DFT results

Q: What does r2SCAN+U give for Mn3Ti3Te2O16 [Cm]?
A: The net spin moment is 0.21 μB per atom.

Task: estimate the r2SCAN result for BiU2N2 [#139].
Answer: net spin moment 0.61 μB per atom

Task: estimate the r2SCAN+U result for Na3NiPd3O8 [#12].
Answer: net spin moment 0.00 μB per atom

Q: What does r2SCAN+U give for TlUWO6 [#74]?
A: The net spin moment is 0.00 μB per atom.

Task: estimate the r2SCAN result for UVSe3 [#62].
Answer: net spin moment 1.00 μB per atom

Task: estimate the r2SCAN result for Mn2Co4GaSi [R-3m].
Answer: net spin moment 1.14 μB per atom

Task: estimate the r2SCAN result for Pu2Br2F3 [#12].
Answer: net spin moment 0.00 μB per atom

Q: What does r2SCAN give for Ni6GaGe [#123]?
A: The net spin moment is 0.17 μB per atom.

Q: What does r2SCAN give for Ac2PuH8 [#71]?
A: The net spin moment is 0.00 μB per atom.

Q: What does r2SCAN give for Nb2Co3Ir3 [P-6m2]?
A: The net spin moment is 0.00 μB per atom.

Task: estimate the r2SCAN+U result for Li3Cu2HP4O14 [P-1].
Answer: net spin moment 0.00 μB per atom

Q: What does r2SCAN+U give for Rb4Np3PuO12 [#12]?
A: The net spin moment is 0.00 μB per atom.

Task: estimate the r2SCAN result for RhRuO4 [#65].
Answer: net spin moment 0.00 μB per atom

Q: What does r2SCAN give for NaCu(CO3)2 [#148]?
A: The net spin moment is 0.20 μB per atom.

Q: What does r2SCAN give for KSr2OsO5 [Immm]?
A: The net spin moment is 0.00 μB per atom.

Q: What does r2SCAN give for Ni6Pt [#12]?
A: The net spin moment is 0.70 μB per atom.

Q: What does r2SCAN give for K2ReF6 [#136]?
A: The net spin moment is 0.33 μB per atom.

Task: estimate the r2SCAN result for MnAl5 [I4/mcm].
Answer: net spin moment 0.00 μB per atom

Task: estimate the r2SCAN+rVV10 result for K2CrU2Se6 [#12].
Answer: net spin moment 0.73 μB per atom

Task: estimate the r2SCAN+U+rVV10 result for Rb2GaTiCl6 [#12].
Answer: net spin moment 0.00 μB per atom

Task: estimate the r2SCAN result for K3Cd2RhO6 [#12].
Answer: net spin moment 0.00 μB per atom

Q: What does r2SCAN give for Co2RhSe6 [#12]?
A: The net spin moment is 0.00 μB per atom.

Task: estimate the r2SCAN result for Cu3Mn3Te8 [#166].
Answer: net spin moment 0.72 μB per atom

Task: estimate the r2SCAN+U result for Ni2V3W(PO4)6 [#1].
Answer: net spin moment 0.03 μB per atom